Calculated properties

1. HfZrPd2Ge2 [Cm]: HSE06 (remark: doubtful: it includes the strain energy of another functional's geometry) mixing enthalpy with respect to P63mc ZrPdGe and P63mc HfPdGe -1.362 meV/atom